the gas-phase dissociative electron attachment e⁻ + GeCl2(NMe2)2 → GeCl2(NMe2) + NMe2⁻; r2SCAN-D4//ωB97X-D3(BJ) (remark: not checked against measurements); thermochemical threshold energy at 0 K: 2.21 eV
underdense amorphous InGaZnO4 of density 5.24 g/cm³, Zn atom (bonded to 3 O; 2.57 Å from the defect) at an O vacancy (charge 0; the missing O was bonded to 2 In and 2 Zn; nearest metals In at 1.8 Å, In at 2.2 Å, Zn at 2.5 Å and Zn at 2.6 Å); HSE06 on r2SCAN geometries (remark: such values missed their lab check; a learned potential made the glass); quadrupole coupling C_Q of ⁶⁷Zn: 47.0 MHz
substitutional point defect Mg_B in an unsupported h-BN monolayer; rev-vdW-DF2 (remark: the conduction band edge is a weakly bound state; such values missed their lab check); transition level below conduction band (+1/0): 4.74 eV; transition level below conduction band (0/-1): 2.92 eV
Al(C2H5)2F(ads) → Al(C2H5)2(ads) + F(ads) on Al-terminated Al3Ti(110); harmonic transition-state theory on r2SCAN+rVV10//rev-vdW-DF2 (remark: the same calculation in rev-vdW-DF2 missed its lab check on barriers); log10 of the forward rate constant in s⁻¹ (200 °C): 6.6; log10 of the forward rate constant in s⁻¹ (300 °C): 7.7; log10 of the forward rate constant in s⁻¹ (400 °C): 8.5; log10 of the backward rate constant in s⁻¹ (300 °C, per site at unit coverages): 9.9; log10 of the reaction probability per collision from the gas (300 °C): 0.0
the gas-phase reaction HfCl3(OH) → HfCl3 + OH; PBE0-D3(BJ); Hf-O distance to the leaving ligand in the reactant: 1.870 Å; total Wiberg-Mayer bond order to the leaving ligand: 1.14; relaxed force constant of the bond that breaks: 495 N/m; Bader charge on the leaving ligand in the reactant: -0.61 e; electronic dissociation energy to unrelaxed fragments: 575 kJ/mol
substitutional Cl on the Al site of the Σ9(221)[1-10] symmetric tilt grain boundary in CsCl-type NiAl, solute coverage of 1.35 nm⁻²; r²SCAN (remark: not checked against measurements; a lower structure may exist); segregation energy from the same sort of site in bulk NiAl (negative if bound) (most stable site): -1.73 eV
*CH3CCH → *CH2CCH + *H over W(110); harmonic transition-state theory on rev-vdW-DF2 (remark: this method missed its lab check on barriers); log10 of the forward rate constant in s⁻¹ (200 °C): 7.0; log10 of the forward rate constant in s⁻¹ (300 °C): 8.0; log10 of the forward rate constant in s⁻¹ (400 °C): 8.7; log10 of the backward rate constant in s⁻¹ (300 °C, per site at unit coverages): 8.0; log10 of the reaction probability per collision from the gas (300 °C): 0.0
the aqueous cleavage of the Si-C bond of Si(OH)3-CH2SiH3 (a cluster model of SiC or SiCO) by NH2O⁻, 3 further explicit waters, etchant at 1 mol/L, associative path; LC-ωPBE-D3(BJ)/SMD//B3LYP-D4 (remark: this method missed its lab check; B3LYP-D4 and ωB97M-V disagree, so the saddle may be misplaced); Gibbs energy barrier at 25 °C (largest rise from the reactants or any minimum reached first): 140.9 kJ/mol; log10 of the Eyring rate per bond in s⁻¹ (25 °C, 1 mol/L of etchant): -11.9
clean molybdenum (110) surface, reaction butanal → C4H7O* + H* (by C-H scission), 1.12 nm² supercell; optB88-vdW//r2SCAN+rVV10 (remark: r2SCAN+rVV10 missed its lab check on barriers); activation barrier (from the adsorbed state): 0.30 eV; transition-state energy (relative to the separated reactants): -1.96 eV
Al interstitial in a-Zr61Ni39, largest interstitial voids as initial sites, relaxed, arithmetic mean over sites; RPBE on r2SCAN geometries (remark: the same calculation in r2SCAN missed its lab check; a learned potential made the glass; other atoms move most in some hops; single hops understate the barrier to diffusion); barrier of the easiest single hop: 0.81 eV
the reaction tmeda* → CH3N(CH2)CH2CH2N(CH3)CH3* + H* on Co/Si-terminated CoSi(100), tmeda: tetramethylethylenediamine; rev-vdW-DF2 (remark: not checked against measurements); reaction energy (each species adsorbed separately): 0.27 eV
Ru(0001) with 1.0 Br/nm² on the terrace, etch step *RuBr + *Br → RuBr2(g) (the Ru is an adatom, and takes Br from the terrace), 1.01 nm² surface cell; transition-state theory on RPBE//r2SCAN+rVV10 (remark: not checked against measurements; a higher saddle may lie on the way; its electronic state is in doubt; the products lie above the transition state); log10 of the rate constant of crossing the barrier in s⁻¹ (25 °C): 9.5; log10 of the rate constant of crossing the barrier in s⁻¹ (250 °C): 10.6; log10 of the rate constant of crossing the barrier in s⁻¹ (600 °C): 11.2